Cs₂SnI₆ double perovskite; DFT (PBE) (remark: doubtful: the gap is so narrow that the bands may be inverted); hole mass (harmonic mean over directions) 1.002 m_e
SnTe, sheet; DFT (PBE) (remark: doubtful: the k-points may have missed a band edge, or a crossing of bands); ionization energy 4.14 eV
tetragonal Hf-Ag compound Hf₂Ag (space group I4/mmm, tetragonal), at 1.5 gigapascals; DFT (PBEsol); lattice constant a 3.166 Å; density 13.13 g/cm³; mean distance to the nearest neighbour 2.954 Å; mean distance from the Hf site to its 12 nearest neighbours 3.043 Å
orthorhombic CaIrO₃ (calcium iridium oxide) (space group Cmcm, orthorhombic), at 16 gigapascals; DFT (PBEsol); spin polarisation near the Fermi level -6.67 %
hexagonal ordered Hf₀.₅Zr₀.₅ (space group P6̄m2, hexagonal), +1% biaxial strain parallel to (0001); revPBE; density of states within about 0.2 eV of the Fermi level 0.897 states/eV per atom; mean Fermi velocity 3.233 10⁵ m/s; energy relative to the unstrained cell 2.400 meV/atom; mean in-plane stress, positive in tension 1.759 GPa
orthorhombic Lu-Mn-Sn compound LuMn₅Sn (space group Pnma, orthorhombic); DFT (PBE); formation energy -0.03 eV/atom
LuCu2InO4 (space group P-3m1); MACE-MPA-0 (machine-learned potential); shear modulus (Hill average) 35.44 GPa; Young's modulus (Hill average) 96.59 GPa; elastic constant C11 166.4 GPa; elastic constant C12 67.37 GPa; elastic constant C13 88.77 GPa; elastic constant C33 271.1 GPa
monoclinic C1 O8 Si3 (space group C2/m, monoclinic); HSE06@PBE; computed band gap 5.15 eV
Zn2NiO3 (space group P-3m1); DFT (PBE); lattice constant a 3.039 Å; lattice constant c 7.406 Å; density 6.655 g/cm³; mean distance to the nearest neighbour 2.140 Å; shortest distance from Zn to its first shell of neighbours 2.154 Å; longest distance from Zn to its first shell of neighbours 2.159 Å
ordered SnS₀.₅Se₀.₅, 2D slab, uniaxial strain of +3.2% in the sheet plane, transverse to the shortest primitive vector, no Poisson relaxation; HSE06@PBE; computed band gap 1.55 eV
orthorhombic Y₃Al₅N₈ (yttrium aluminum nitride) (space group Cmm2, orthorhombic); PW91 (remark: doubtful: it includes the strain energy of another functional's geometry); formation energy -1.41 eV/atom
monoclinic Cr1 Cs1 P2 Se7 (space group C2, monoclinic); r2SCAN meta-GGA; largest spin moment on one atom 2.819 μB